First-principles data

crystal; space group; case; functional; remark; result
tetragonal CaHfNi2(110); P4/mmm; 4.5 Å thick film; r²SCAN; -; "mean nearest-neighbour (NN) spacing 2.532 angstrom; slab thickness between the outermost nuclei 2.708 angstrom; minimum nearest-neighbour distance 2.377 angstrom"
orthorhombic EuCa2Pb4; Immm; -; GGA-PBEsol; -; mean atomic volume 32 Å³/atom
orthorhombic ScAg2Zn; Cmcm; -; SG4; -; density of states N(E) averaged over approximately E_F ± 0.2 eV 0.596 states/eV per atom
monoclinic TiSnSe4; C2/m; 2D sheet, 4L; vdW-DF-C09; -; density of states N(E) averaged over approximately E_F ± 0.2 eV 0.332 states/eV per atom
triclinic Mg3Zn3S2Te4; P1; Cu substituting for Mg (next to 2 S and 2 Te), 1 of 9 replaced; LC-ωPBE; -; "total spin magnetic moment of the cell 1 μB; maximum atom-resolved spin moment 0.206 μB"
tetragonal Mn2FeGe; P4/mmm; -; GGA-PBEsol; -; "density of states N(E) averaged over approximately E_F ± 0.4 eV 0.802 states/eV per atom; spin polarisation in the vicinity of the Fermi level 18.65 %; maximum atom-resolved spin moment 2.027 μB"
orthorhombic Cd2HgTe3(010); Imm2; 13.8 Å thick film; SevenNet-l3i5 (machine-learned potential); -; surface energy per unit area 0.2 J/m2
orthorhombic SnSO; Imma; -; HSE; -; calculated VBM–CBM gap 1.9 eV
monoclinic CoRhPtAl4; C2/m; -; r²SCAN; -; "average nearest-neighbor distance around Co (CN = 11) 2.601 angstrom; average nearest-neighbor distance around Rh (CN = 11) 2.645 angstrom"
trigonal GaAl2BP4; P3m1; -; DD-PBE0; -; "calculated largest energy gap near the Fermi level 1.425 eV; calculated energy gap between occupied and unoccupied states 1.425 eV"
Zr3Nb2N5; C2/m; (100) surface, 13.8 Å film; HSE; -; calculated VBM–CBM gap 0.0 eV
Ca3Mg3In2Ga; P-62m; -; PET-OMat-S (machine-learned potential); without LO-TO splitting; highest optical phonon frequency at Γ 199 1/cm